Calculated properties

Compound & Space group & measured & Functional & D_calc [g/cc] & Mean NN distance [Å] & Cell parameter a [Å] & Unit cell dimension b [Å] & c lattice constant [Å] & Average of the 6 shortest interatomic distances from the Al site [Å] \\
\hline
AlWO4 & Cmmm & AlWO4 (C2/m): density = 7.69 g/cm³ (single crystal) & r2SCAN & 7.653 & 1.896 & 6.340 & 6.641 & 2.833 & 1.894 \\